We ran GGA-PBEsol on Ti2Nb2CN3 (space group P4mm) and found that its ΔEf is -1.39 eV per atom.
When Ba2La2Zr3TiN10 (space group I4mm) is calculated with WC (remark: doubtful: it includes the strain energy of another functional's geometry), the ΔEf is -1.50 eV per atom.
We ran rVV10 on LiH4AsCO3 (space group P21/c) and found that its ΔEf is -0.98 eV per atom.
When SrFeRuO6 (space group P312) is calculated with AM05 (remark: doubtful: it includes the strain energy of another functional's geometry), the ΔEf is -1.47 eV per atom.
We ran HSE on CuAg3Ge4P4S4 (space group R3m) (remark: doubtful: it includes the strain energy of another functional's geometry) and found that its ΔEf is -0.17 eV per atom.
We ran HSE on ZnCd4Se2S3 (space group C2) and found that its ΔEf is -0.77 eV per atom.
When Y2ScAg (space group P4/mmm) is calculated with GGA-PBEsol, the ΔEf is -0.12 eV per atom.
When Sc3FeAg2 (space group Cmmm) is calculated with optB86b-vdW (remark: doubtful: it includes the strain energy of another functional's geometry), the ΔEf is -0.25 eV per atom.
We ran GGA-PBEsol on Rb2K2ZnP2 (space group R3m) and found that its ΔEf is -0.36 eV per atom.
When ordered Ga1.5Al0.5NP (space group R3m) is calculated with PET-OMat-S (machine-learned potential), the ΔEf is -0.31 eV per atom.
We ran GGA-PBEsol on Ag2Al2SSe3 (space group C2) and found that its ΔEf is -0.61 eV per atom.
We ran HSE on ordered In0.125Ga0.875P0.625As0.375 (space group Cm) and found that its ΔEf is -0.47 eV per atom.
We ran BEEF-vdW on ordered PtSe0.75S0.25 (space group Pm-3m) and found that its ΔEf is 0.02 eV per atom.
We ran optB88-vdW on Si8Ge3C3Sn2 (space group Pm) (remark: doubtful: it includes the strain energy of another functional's geometry) and found that its ΔEf is 0.38 eV per atom.
When Sr3Rh4Zn2 (space group C2/m) is calculated with r²SCAN, the ΔEf is -0.38 eV per atom.
When LaPt2Ge (space group Pnma) is calculated with GGA-PBEsol, the ΔEf is -0.99 eV per atom.
When Mg2HgTe3 (space group Cc) is calculated with LDA (remark: doubtful: it includes the strain energy of another functional's geometry), the ΔEf is -0.59 eV per atom.
When SrPdAgAs2 (space group P4/nmm) is calculated with vdW-DF (remark: doubtful: it includes the strain energy of another functional's geometry), the ΔEf is -0.59 eV per atom.
We ran MACE-MPA-0 (machine-learned potential) on Y3Pt2Si3 (space group Cmcm) and found that its ΔEf is -1.12 eV per atom.
We ran r²SCAN+rVV10 on Hf2ZrTi3N6 (space group Cm) and found that its ΔEf is -1.98 eV per atom.
When Zn4InPbSi2As8 (space group Amm2) is calculated with r²SCAN, the ΔEf is -0.22 eV per atom.
When GaAl2B2P2N3 (space group Cm) is calculated with PET-MAD-S 1.6 (machine-learned potential), the ΔEf is -0.49 eV per atom.
We ran r²SCAN on MnCo3Ni4Al8 (space group I4/mmm) (remark: doubtful) and found that its ΔEf is -0.56 eV per atom.
When ordered Ta8CuAuAl1.5Ga0.5 (space group I422) is calculated with r²SCAN, the ΔEf is -0.12 eV per atom.
We ran HSE on Ni2VP3 (space group Pmc21) (remark: doubtful: it includes the strain energy of another functional's geometry) and found that its ΔEf is -0.64 eV per atom.
When Cs3Rb2CuBi2 (space group R-3m) is calculated with r²SCAN, the ΔEf is -0.44 eV per atom.
When Rh5Si2Ge (space group Pbam) is calculated with r²SCAN, the ΔEf is -0.65 eV per atom.
When NdRh2P2 (space group P4/nmm) is calculated with PET-OMat-S (machine-learned potential), the ΔEf is -1.12 eV per atom.
When Ta3VS10 (space group Pm) is calculated with r²SCAN+D3(BJ)+SOC, the ΔEf is -0.84 eV per atom.
We ran SevenNet-l3i5 (machine-learned potential) on Nb2Ni7 (space group C2/m) and found that its ΔEf is -0.26 eV per atom.
We ran r²SCAN on Rb2KTcO4 (space group I-4) and found that its ΔEf is -1.75 eV per atom.
We ran GGA-PBEsol on Mg6STe4Se (space group C2) and found that its ΔEf is -0.97 eV per atom.